First-principles data

DD-RSH-CAM run on calcium peroxide in C2/c, C substitutional on O (C_O) finished: (0/2+) level relative to the valence band maximum = 3.28 eV, (0/2+) level's depth below the conduction band minimum = 4.47 eV
r2SCAN+rVV10 with HSE06 band edges run on ordered W0.5Mo0.5S2 in Amm2, missing W atom (V_W), growth conditions most conducive to defect formation (remark: further charges may be stable) finished: defect formation energy of the -4 charge state for EF at the valence band edge = 8.52 eV
r2SCAN with HSE06 band edges run on Ba5Re3O15Cl in P63cm, Cl self-interstitial (Cl_i) finished: emission bandwidth at 300 K for electron capture by a center of charge 0 = 0.58 eV
HSE06 hybrid DFT run on barium dititanate (100) surface in C2/m, O termination above Ba, from the bulk band edges finished: ionisation energy = 6.8 eV
r2SCAN meta-GGA run on Y11In6Ge4 in I4/mmm, (001) surface, ending in half a plane of Ge over 4 Y finished: surface energy per unit area = 1.2 J m-2
HSE06 hybrid DFT run on BaBi2Se4 in Cmcm, (130) surface, ending in BaSe over 2 Se, from the bulk band edges finished: CBM depth below vacuum = 3.8 eV
r2SCAN meta-GGA run on wurtzite aluminum nitride, Be–Be complex (Be_Al–Be_Al) finished: metastable (−/0) level relative to the valence band maximum = 0.39 eV
r2SCAN+rVV10 run on C13H10CdFNO5 (011) surface in P-1, O termination above 2 H, from the bulk band edges finished: ionisation energy = 6.9 eV
r2SCAN meta-GGA run on Na4P4O8N4H4·2H2O (100) surface in C2/c, a half layer of Na2H2 termination above O, from the bulk band edges finished: CBM depth below vacuum = 0.6 eV
r2SCAN with HSE06 band edges run on Cu2AlBSe4 in I-4, N substitutional on Se (N_Se), growth conditions most conducive to defect formation finished: defect formation energy E^f for a mid-gap Fermi level = 2.35 eV
HSE06 hybrid DFT run on Ag2SnSe2S (100) surface in Cmc21, Se termination above Ag, from the bulk band edges finished: CBM depth below vacuum = 5.0 eV
HSE06 hybrid DFT run on β-gallium oxide in C2/m, N–H complex (N_O–H_i) finished: binding energy (N_O^•• + H_i^• → (N_O-H_i)^•••, energy released on pairing) = -0.57 eV, binding energy (N_O^• + H_i^• → (N_O-H_i)^••, energy released on pairing) = -0.23 eV, binding energy (N_O′ + H_i^• → (N_O-H_i)^×, energy released on pairing) = 1.53 eV
r2SCAN with HSE06 band edges run on CsNaTiO3 in Cmcm, Al substitutional on Ti (Al_Ti), growth conditions most conducive to defect formation finished: defect formation energy of the +1 charge state for EF at the valence band edge = 0.97 eV, defect formation energy of the 0 charge state for EF at the valence band edge = 1.73 eV, defect formation energy of the -1 charge state for EF at the valence band edge = 3.38 eV
r2SCAN with HSE06 band edges run on fergusonite LuNbO4 in C2/c, interstitial O finished: (+/2+) level relative to the valence band maximum = 0.49 eV, (+/2+) level's depth below the conduction band minimum = 4.74 eV, (0/+) level relative to the valence band maximum = 0.90 eV, (0/+) level's depth below the conduction band minimum = 4.33 eV, (2−/−) level relative to the valence band maximum = 2.75 eV, (2−/−) level's depth below the conduction band minimum = 2.48 eV
r2SCAN+rVV10 run on BaCoP in P4/nmm finished: exfoliation energy = 43.2 meV Å⁻², exfoliation energy = 107 meV/atom, N(EF) of the monolayer = 0.57 per eV per atom, work function of the layer = 2.90 eV, M_tot (monolayer) = 0.18 μB per formula unit
r2SCAN meta-GGA run on Mn2Fe21B6 (100) surface in Fm-3m, 2 Mn termination above B finished: work function Φ = 4.1 eV